* intermetallic IrIn₃ (Cmcm), V_{In}× (12-fold site), 24 atoms/cell: TM average DOS within approximately ±0.4 eV of the Fermi level 0.425 states/eV per atom
* hafnium tantalum silicide HfTa₃Si₂ (Fmm2), Cᵢ×, supercell size: 36 atoms, reference: pure elements: r2SCAN+SOC (remark: doubtful: it includes the strain energy of another functional's geometry) formation enthalpy 1.23 eV
* Cd₃S₂SeTe₂Zn₂ (Pm): DFT-r2SCAN (remark: doubtful: it includes the strain energy of another functional's geometry) enthalpy of mixing ΔH_mix from the R3m end members Cd₃Zn₂SeTe₄ and Cd₃Zn₂SeS₄ 30.55 meV per atom
* intermetallic Co₂Pt₆Ni (010) (Fmmm), 5.6 Å thick layer: r2SCAN+rVV10 average DOS within approximately ±0.2 eV of the Fermi level 0.807 states/eV per atom, spin polarisation in the vicinity of the Fermi level -50.22 %, largest on-site spin moment 2.267 μ_B